Computed values

- Gd-doped wurtzite GaN with Gd on 16.7% of cation sites, (0001) thin film under -1% biaxial strain, one quasirandom Ga₄₀Gd₈N₄₈ supercell: PBEsol (remark: not checked against measurements) longitudinal sound speed along c at open circuit 6.65 km/s